Computed values

Compound	Space group	Case	Method	Result
zirconium beryllium phosphide Zr₂BeP₂	P6₃/mmc, No. 194	spin-orbit: if heavy	DFT (r2SCAN)	r2SCAN electron-phonon resistivity at room temperature in the lowest-resistivity direction, including any SOC correction 24.71 uOhm cm; ρ_max/ρ_min over directions (r2SCAN, SOC-corrected where applicable) 1.88; phonon-limited electrical resistivity at 77 K from the Ziman formula 3.47 uOhm cm; temperature coefficient of the phonon-limited resistivity at room temperature (r2SCAN, with any spin-orbit correction) 0.396 % per K; electron Drude lifetime τ_D at room temperature from r2SCAN, with spin–orbit correction if any 14.2 fs; ω_p (r2SCAN + SOC correction, if any) 3.44 eV
RbIrNbO6	Cm	-	DFT (r2SCAN)	atomic volume 15 Å³ per atom
SnGeTe₂	Cc, No. 9	-	strained cells' stresses (r²SCAN)	P-wave modulus (AMSET input) 55 GPa
intermetallic Sc₂V₁₁Ni₃	P4/mmm, No. 123	-	DFT (r2SCAN)	E_form -0.1 eV atom⁻¹
Cs2LiTaO4	Cmc21	-	hybrid DFT (HSE06)	calculated energy gap 5.7 eV
intermetallic PdAu₃Be₄	Im3̄m, No. 229	-	DFT (r2SCAN)	net magnetic moment μ 0.0 μB/atom
CuPt2RhO6	C2/m	temperature: 300	Boltzmann equation in PET-MAD, on a structure that the potential relaxed and DFT didn't	directionally averaged lattice contribution to the thermal conductivity at room temperature (MLFF + BTE) 37.95 W/(m K); phonon thermal conductivity in the direction of highest conductivity at room temperature from Boltzmann transport calculations with an ML potential 53.50 W/(m K); κ_L along the lowest-κ direction at room temperature (MLIP, BTE) 17.35 W/(m K); highest-to-lowest directional ratio of lattice thermal conductivity κ_l at room temperature obtained by solving the BTE with a machine learning potential (MLP) 3.08; isotopically pure mean κ_L at room temperature (MLIP, BTE) 38.87 W/(m K); average phonon linewidth-to-frequency ratio at room temperature from the Boltzmann transport equation with a machine-learned interatomic potential 0.41 %
vanadium germanide VGe	Cmcm, No. 63	non-spin-polarized	DFT (r2SCAN)	density 6.39 g cm⁻³; crystal binding energy relative to isolated atoms 4.29 eV atom⁻¹; electronic DOS g(E_F) 0.583 per eV per atom